Task: estimate the hybrid DFT (HSE06) result for a complex of a Si atom occupying an As lattice site and a Ga antisite on the As site in ZB GaAs (charge 0, spin 1/2, about C1 symmetry, nucleus: As with 4 Ga at 2.45 to 2.47 Å, 4.04 Å from the atom with the most spin) (remark: sensitive to the k-mesh; the isotropic part lacks core polarization; in a test radical the isotropic part was over 25% off the all-electron value).
Answer: isotropic part of the ⁷⁵As hyperfine interaction 31.9 MHz and ⁷⁵As anisotropic hyperfine constant b (A∥ = a + 2b) 23.1 MHz